Simulation summary

We ran HSE06-D3(BJ)//r2SCAN+rVV10 on the etch step (*O)SiF3 + HF(g) → *OH + SiF4(g) (HF breaking the last Si-O back bond; once the site has reacted with 3 HF) on bare α-quartz SiO2(0001), dangling bonds closed as Si–O–Si bridges (1.44 nm² supercell) (remark: r2SCAN+rVV10 missed its lab check on barriers) and found that its ΔE‡ relative to the adsorbed reactants is 1.01 eV, its E_TS (relative to separated reactants) is 0.80 eV, its transition-state energy relative to the adsorbed products is 1.22 eV and its overall reaction barrier, taken as the greatest climb from any state to a later one on the energy profile including desorption is 1.01 eV.